Crystal & Symmetry & Case & Theory & Result & experiment \\
\hline
ZnBi2O6 & Pmn21 & -1.2% uniaxial strain along [010] & PBE & a 7.991 Å; length of lattice vector b 5.778 Å; length of lattice vector c 5.444 Å; ρ_calc 7.655 g/cc; ⟨dNN⟩ 2.109 Å; minimum distance from Bi to its nearest neighbors 2.108 Å & - \\
InGaAlAs3 & P3m1 & -0.75% uniaxial strain along [11-20] & PBE & a 4.162 Å; length of lattice vector c 10.24 Å; ρ_calc 4.741 g/cc; ⟨dNN⟩ 2.511 Å; minimum distance from Al to its nearest neighbors 2.468 Å; maximum first-shell bond length around aluminum 2.524 Å & - \\
Co6ZrSiGe5 & P6mm & -1.5% biaxial strain in the (0001) plane & PBEsol & a 4.889 Å; length of lattice vector c 7.735 Å; ρ_calc 8.669 g/cc; ⟨dNN⟩ 2.418 Å; minimum distance from Ge to its nearest neighbors 2.386 Å; maximum first-shell bond length around germanium 2.658 Å & - \\
willemite-II silicon nitride & - & [111] axis strained uniaxially by -2.4% & PBE & a 6.455 Å; ρ_calc 3.466 g/cc; ⟨dNN⟩ 1.741 Å; minimum distance from Si to its nearest neighbors 1.739 Å; maximum first-shell bond length around silicon 1.757 Å; average transverse strain 0.428 % & unstrained Si3N4 (hexagonal): density 3.2 g/cm³ (293 K) \\
InGaP2 & P3m1 & +1.2% biaxial strain in the (0001) plane & PBEsol & a 4.034 Å; length of lattice vector c 6.558 Å; ρ_calc 4.429 g/cc; ⟨dNN⟩ 2.416 Å; minimum distance from P to its nearest neighbors 2.361 Å; maximum first-shell bond length around phosphorus 2.549 Å & - \\
rhombohedral Al3 Cr1 O6 & No. 146 & at 3 gigapascals & PBE & a 4.853 Å; length of lattice vector c 13.21 Å; ρ_calc 4.234 g/cc; ⟨dNN⟩ 1.881 Å; minimum distance from Cr to its nearest neighbors 1.968 Å; maximum first-shell bond length around chromium 2.017 Å & - \\
orthorhombic Ni1 Pd1 Si2 & No. 26 & biaxial ε∥ = -3%, (100) plane & PBE & a 3.532 Å; length of lattice vector b 5.752 Å; length of lattice vector c 5.248 Å; ρ_calc 6.892 g/cc; ⟨dNN⟩ 2.328 Å; minimum distance from Pd to its nearest neighbors 2.393 Å & - \\
tetragonal CrTaO4 (chromium tantalate) & No. 109 & biaxial ε∥ = +2%, (001) plane & PBEsol & a 6.708 Å; length of lattice vector c 5.885 Å; ρ_calc 7.448 g/cc; ⟨dNN⟩ 1.950 Å; minimum distance from Cr to its nearest neighbors 1.967 Å; maximum first-shell bond length around chromium 2.014 Å & - \\